Simulation summary

Interstitial Ni in 4H-SiC (space group P63mc) (4H polytype, charge +1, spin 1/2, about Cs symmetry, nucleus: Ni with 4 C at 1.90 to 2.07 Å and 6 Si at 2.22 to 2.37 Å, part of the defect and with the most spin) was studied in DD-PBE0 on HSE06 geometries (remark: not checked against measurements), where its CQ(⁶¹Ni) equals -41.3 MHz.

Within PBEsol on HSE06 geometries, nickel incorporated on the hafnium sublattice (NiHf) in baddeleyite-type HfO2 (charge -1, spin 1/2, about C1 symmetry, nucleus: Ni with 6 O at 1.86 to 2.22 Å, part of the defect and with the most spin) (remark: not checked against measurements; the ground state is unsure) is found to have a CQ(⁶¹Ni) of -37.2 MHz.

Nickel incorporated on the gallium sublattice (NiGa) in wurtzite GaN (space group P6_3mc) (charge -1, spin 1, about C1 symmetry, nucleus: Ni with 4 N at 2.01 to 2.03 Å, part of the defect and with the most spin) was studied in DD-PBE0 on HSE06 geometries (remark: not checked against measurements), where its CQ(⁶¹Ni) equals -36.0 MHz.